orthorhombic S₂Se₂SnTi(110) slab (space group Imm2), 10.2-Å-thick slab | hybrid DFT (HSE06) | calculated lowest direct band-gap energy E_dir 1.164 eV
orthorhombic AgAu₄Ba₂Si₃ (space group C222), Zn_Si center (5-fold site), 1 in every 9 substituted | DFT-PBEsol | substitutional energy 0.06 eV